K2Ga3 (I4/mmm), (101) surface by DFT (r2SCAN) => vacuum work function 1.85 eV
CsIr2P2 (I4/mmm) by the bands' velocities (r2SCAN, with PBEsol's spin-orbit correction) => unscreened plasma frequency ω_p from the r²SCAN functional 3.34 eV
Th5SiS4(105) surface (Immm) by DFT (r2SCAN) => surface energy σ 0.90 J/m^2
ilmenite-type LiAsO3 by DFT (r2SCAN) => lattice thermal conductivity along the most conductive direction at 300 K (BTE, r2SCAN) 28.55 W/(m K)